the (010) Ni1 P3 Si3 surface [No. 4] (top layer a half layer of Si, then Si and 2 Si) was studied in r2SCAN meta-GGA, where its work function equals 5.13 eV. The (110) surface of Ni2FeO4 [Fd-3m] (ending in half a plane of O over half a plane of Ni, half a plane of O and NiFeO2) was studied in r2SCAN meta-GGA, where its work function equals 5.48 eV. Within r2SCAN meta-GGA, the (110) Cr1 Ge1 surface [No. 198] (top layer Ge, then Cr1 Ge1) is found to have a work function of 4.69 eV. the (111) Dy1 Mg1 surface [No. 221] (top layer Dy, then Mg) was studied in r2SCAN meta-GGA, where its work function equals 2.73 eV. the (100) Heusler Co2TiSn surface [No. 225] (top layer 2 Co, then TiSn) was studied in r2SCAN meta-GGA, where its work function equals 4.07 eV. Within r2SCAN meta-GGA, the (111) half-Heusler HfRhSb surface [No. 216] (top layer Sb, then Rh) is found to have a work function of 4.75 eV. the (001) Ir4 Mn3 Ni1 surface [No. 47] (top layer MnIr, then MnIr and MnIr) was studied in r2SCAN meta-GGA, where its work function equals 4.79 eV. Within r2SCAN meta-GGA, the (01-12) Ga1 Ni1 Se8 V3 surface [No. 160] (top layer 2 Se, then NiSe2) is found to have a work function of 5.48 eV.